## Mn2 O8 Tc3 in C2/m, #12
r2SCAN+U results
density ρ: 5.86 g/cm3
signed distance to the hull of all other phases (positive above): 14 meV/atom

## α-NaVO₃ in C2/c, #15
r2SCAN+U results
density ρ: 2.92 g/cm3
signed distance to the hull of all other phases (positive above): -44 meV/atom
measured: density = 2.91 g/cm³ (α, monoclinic, single crystal, calculated from measured cell, X-ray density)

## K1 Mo1 O6 Ta1 in R3, #146
r2SCAN meta-GGA results
density ρ: 4.54 g/cm3
signed distance to the hull of all other phases (positive above): 83 meV/atom
atomization energy per atom: 6.00 eV atom⁻¹

## PbPoS3 in Pnma
r2SCAN+rVV10 results
density ρ: 6.54 g/cm3
signed distance to the hull of all other phases (positive above): 22 meV/atom
atomization energy per atom: 3.27 eV atom⁻¹